Simulation summary

| formula | system | method | remark | result |
|---|---|---|---|---|
| N dangling bond (backed by two Si) with Se in place of the N near the interface of SiO2 on Si3N4 | 6.0 Å into the a-Si3N4 from interface 2 | TASK | one site in one model; shallow levels aren't counted | stable charge with the Fermi level at the VBM of amorphous Si3N4 1 e; stable charge with the Fermi level at the CBM of amorphous Si3N4 0.00 e |
| oxygen vacancy in amorphous In–Zn–O (In:Zn = 1:5) | 150-atom supercell, sample 6, EF at the CBM, referenced to ½O2 | DD-PBE0 | a learned potential made the glass; not checked against measurements | lowest formation energy plus long-range migration barrier (charge +2) 3.73 eV |